Task: estimate the DFT (r2SCAN) result for Pb substituting for Ga in Mo3GaSe3 (P63/m) (1 in 4) (remark: doubtful).
Answer: substitution energy 0.00 eV

Task: estimate the hybrid DFT (HSE06) result for the (10-10) surface of Mn2Rh3Sb (P-3m1) (7.5 Å film).
Answer: net moment 1.56 μB/atom

Task: estimate the HSE06+D3(BJ) result for trigonal ordered In₀.₅Ga₀.₅S₀.₇₅Te₀.₂₅ (P3m1, #156).
Answer: theoretical widest gap near the Fermi level 1.157 eV and theoretical gap between filled and empty levels 1.157 eV

Task: estimate the hybrid DFT (HSE06) result for Sc5CoAg4 (P4/mmm).
Answer: net moment 0.06 μB/atom

Q: What does DFT (LDA) give for monoclinic K₂Cd₂SSe₂ (C2/m, #12)?
A: The theoretical band gap is 1.09 eV.

Task: estimate the DFT (LDA) result for a neutral boron-on-gallium antisite defect (BGa) (3-fold site) in monoclinic GaB₃N₂P₂ (Cm, #8) (vs. pure elements, 32 atoms/cell) (remark: doubtful: it includes the strain energy of another functional's geometry).
Answer: defect formation energy -0.20 eV

Task: estimate the optB86b-vdW result for phosphorus incorporated on the tellurium sublattice (PTe) (site 1 of 2) in monoclinic SrSn₂Te₃ (C2/m, #12) (1 in every 15 substituted) (remark: doubtful: it includes the strain energy of another functional's geometry).
Answer: substitution energy 1.33 eV

Task: estimate the optB88-vdW result for the (100) surface plane of tetragonal CaIrCoSi₂ (I-4m2, #119) (film 4.0 angstroms in thickness).
Answer: density of states within about 0.2 eV of the Fermi level 0.884 states/eV per atom, spin polarisation near the Fermi level -28.48 % and largest spin moment on one atom 0.367 μB

Q: What does PBEsol+SOC give for the (11-20) surface of NaTbS2 (R-3m) (4.0 Å film)?
A: The largest spin moment on one atom is 5.727 μB and the largest orbital moment on one atom, in size is 1.264 μB.

Q: What does vdW-DF3-opt2 give for Li substituting for Pt in a sheet of PtTeSe4 (12.5% Li)?
A: The theoretical widest gap near the Fermi level is 0.627 eV and the theoretical gap between filled and empty levels is 0.000 eV.

Task: estimate the WC result for monoclinic Sc₂PdPt₃Zn₃ (Cm, #8).
Answer: density of states within about 0.4 eV of the Fermi level 0.339 states/eV per atom

Task: estimate the BLYP result for orthorhombic FrLi₂As (Pmmn, #59).
Answer: theoretical band gap 0.21 eV

Task: estimate the hybrid DFT (HSE06) result for the (100) surface plane of orthorhombic MgHgZnS₃ (Imm2, #44) (film 7.9 angstroms in thickness).
Answer: surface energy 0.39 J/m2

Task: estimate the DFT (r2SCAN) result for rhombohedral Co₂PdNi₂ (R-3m, #166).
Answer: density of states within about 0.2 eV of the Fermi level 1.076 states/eV per atom, spin polarisation near the Fermi level -72.12 % and largest spin moment on one atom 1.989 μB

Task: estimate the DFT (PBEsol) result for monoclinic Fe₃In₄ (C2/m, #12).
Answer: density of states within about 0.4 eV of the Fermi level 0.653 states/eV per atom, spin polarisation near the Fermi level -46.61 % and largest spin moment on one atom 2.538 μB

Q: What does rVV10 give for monoclinic Mo₃S₃SeTe₂ (Cm, #8)?
A: The energy of formation is -0.62 eV/atom.

Q: What does MS-B86bl give for Au5Ag2Cu (C2/m)?
A: The density of states within about 0.4 eV of the Fermi level is 0.295 states/eV per atom.

Task: estimate the DFT (r2SCAN) result for orthorhombic Cu₃Al (Pmmn, #59).
Answer: lattice constant a 4.190 Å, lattice constant b 5.105 Å and lattice constant c 4.504 Å

Task: estimate the DFT (r2SCAN) result for zirconium incorporated on the tungsten sublattice (ZrW) (next to 9 Al and 3 Cu) in trigonal W₂AgCuAl₈ (P312, #149) (1 in every 6 substituted).
Answer: density of states within about 0.4 eV of the Fermi level 0.488 states/eV per atom

Task: estimate the WC result for indium incorporated on the zinc sublattice (InZn) in monoclinic SrZnCl₄ (C2/c, #15) (1 in every 4 substituted).
Answer: theoretical widest gap near the Fermi level 2.237 eV and theoretical gap between filled and empty levels 0.190 eV

Q: What does HISS give for monoclinic TaMoS₃Te (Pm, #6)?
A: The density of states within about 0.4 eV of the Fermi level is 0.213 states/eV per atom.

Q: What does r2SCAN+rVV10 give for strontium incorporated on the niobium sublattice (SrNb) in 1T-niobium diselenide (1 in every 9 substituted)?
A: The substitution energy is 0.38 eV.

Q: What does DFT (PBEsol) give for the (010) surface plane of monoclinic K₅AuCl₄ (C2/m, #12) (film 4.4 angstroms in thickness)?
A: The electron affinity is 1.44 eV.

Task: estimate the HSEsol+SOC result for the (110) surface plane of tetragonal ordered Ta₀.₅Nb₀.₅Mo (P4/mmm, #123) (film 6.8 angstroms in thickness).
Answer: work function 4.81 eV